DFT results

With HSE, we obtain for a neutral vacancy on the palladium sublattice (V_Pd) in tetragonal cesium potassium palladium hydride CsKPdH4 (I-4m2) (cell size N_atoms = 56) a calculated largest Eg near the Fermi energy of 2.853 eV and a calculated electronic gap between occupied and empty levels of 2.853 eV.

With HSE, we obtain for a tin-on-germanium substitution (Sn_Ge) in monoclinic Ge2 N2 O1 (Cm) (1 of 12 replaced) a calculated largest Eg near the Fermi energy of 4.148 eV and a calculated electronic gap between occupied and empty levels of 4.148 eV.

With optPBE-vdW, we obtain for orthorhombic Mo1 S2 Te6 W3 (Pmm2) a calculated largest Eg near the Fermi energy of 0.395 eV and a calculated electronic gap between occupied and empty levels of 0.395 eV.

With HSE, we obtain for a neutral phosphorus-on-arsenic antisite (P_As) in monoclinic As1 B3 P1 Sb1 (Cm) (cell size N_atoms = 36) a calculated largest Eg near the Fermi energy of 1.274 eV and a calculated electronic gap between occupied and empty levels of 1.274 eV.